Calculated properties

PBE0-D3(BJ)/SMD//B3LYP-D4 gives the H₃PO₄-aided water scission of the Si-O bond in Si(OH)F₂-OH, in the aqueous phase (3 additional explicit water molecules, 1 M etchant, associative mechanism) (remark: this method missed its lab check; the change with temperature is unreliable) a decadic logarithm of the Eyring–Polanyi rate per bond in s⁻¹ at 80 °C with etchant at 1 mol dm⁻³ of 5.6 and a decadic logarithm of the Eyring–Polanyi rate per bond in s⁻¹ at 160 °C with etchant at 1 mol dm⁻³ of 5.0. ωB97M-V/C-PCM//B3LYP-D4 predicts that the aqueous cleavage of the Ga-N bond of GaF2(H2O)-NHGa(OH)2(H2O) (a cluster model of GaN) by HCl (3 further explicit waters, etchant at 1 mol/L, its parts already together, a path on which the metal first binds the new group) (remark: this method missed its lab check; the change with temperature is unreliable; the metal has fewer neighbors than in many solids, so may react far more easily than its film; the metal may hold too few waters; ωB97M-V's barriers on metals are below measured ones; forms with a further bridge, which can be much lower, were left out) has a log10 of the per-bond transition state theory rate in s⁻¹ at 80 °C with 1 M preformed etchant complex of 4.3. r2SCAN-D4/SMD//B3LYP-D4 gives the aqueous cleavage of the Si-O bond of SiF3-OAl(OH)3⁻ (a cluster model of a silicate of Al) by water (associative reaction in pure water with 3 more waters included explicitly) (remark: this method missed its lab check; the change with temperature is unreliable; the metal has fewer neighbors than in many solids, so may react far more easily than its film; the metal may hold too few waters; forms with a further bridge, which can be much lower, were left out) a log10 of the Eyring rate constant per bond (s⁻¹) in pure water at 80 °C of 5.0 and a log10 of the Eyring rate constant per bond (s⁻¹) in pure water at 160 °C of 4.5. r2SCAN-D4/SMD//B3LYP-D4 predicts that the aqueous cleavage of the Si-O bond of Si(CH=CH2)(CH3)2-OSiH3 (a cluster model of a silylated oxide or low-k film) by HF (3 additional explicit water molecules, 1 M etchant, associative mechanism) (remark: this method missed its lab check; the change with temperature is unreliable) has a decadic logarithm of the Eyring–Polanyi rate per bond in s⁻¹ at 80 °C with etchant at 1 mol dm⁻³ of -2.6.